First-principles data

crystal & symmetry & method & specific surface energy [J/m²] \\
\hline
Pd2Se(211) surface & Pnma & DFT-r2SCAN & 0.6 \\